When Y3Cu6Ga5 [Immm] is calculated with DFT-r2SCAN, the elastic constant (C11) is 190 GPa, the elastic constant (C12) is 91.9 GPa, the elastic constant (C13) is 45.7 GPa, the elastic constant (C22) is 127 GPa, the elastic constant (C23) is 90.6 GPa and the elastic constant (C33) is 161 GPa.
We ran r2SCAN+rVV10 on Sc5HfSb6 [C2/m] and found that its band centre from the Fermi level (filled shells, Sb 5p) is -2.98 eV.
When CuS [F-43m] is calculated with DFT-r2SCAN, the interband ε2 (3 eV) is 2.4 and the interband ε2 (5 eV) is 1.1.
We ran DFT-r2SCAN on Rh2IrGe4 [C2/m] and found that its reflectance (450 nm) is 46 %, its reflectance (550 nm) is 49 %, its reflectance (633 nm) is 48 % and its reflectance (650 nm) is 48 %.